First-principles data

formula	symmetry	case	functional	D(E) averaged from about 0.2 eV below to about 0.2 eV above E_F [states/eV per atom]
Ta2GaSi	P6_3/mmc	-	MS-PBEl	0.531
Cd5Se3Te2	C2/m	at 1.5 GPa	mTASK	0.072